r²SCAN run on chalcopyrite GaAs0.5P0.5 finished: band centre from the valence band top (filled shells, As 4p) = -2.90 eV, electrons per atom (filled shells, P 3p) = 3.7, band centre from the valence band top (filled shells, P 3p) = -3.28 eV
r²SCAN run on O6Si2TlY (C2/c) finished: field gradient Vzz (Tl) = 6.84 ×10²¹ V/m², field gradient's asymmetry (Tl) = 0.54, field gradient Vzz (Y) = 11.5 ×10²¹ V/m², field gradient's asymmetry (Y) = 0.20, field gradient Vzz (Si) = -4.40 ×10²¹ V/m², field gradient's asymmetry (Si) = 0.05
r²SCAN run on Pd4Cu3Zn2 (P-3m1) finished: colour CIELAB (L*) = 82, colour CIELAB (a*) = 2, colour CIELAB (b*) = 6, colour CIELAB (C*) = 6
r2SCAN+rVV10 run on As2Na8Se (C2/m) finished: electrons per atom (filled shells, As 4s) = 1.8, band centre from the valence band top (filled shells, As 4s) = -9.03 eV, electrons per atom (filled shells, As 4p) = 4.8, band centre from the valence band top (filled shells, As 4p) = -0.85 eV, electrons per atom (filled shells, Se 4p) = 5.3, band centre from the valence band top (filled shells, Se 4p) = -2.48 eV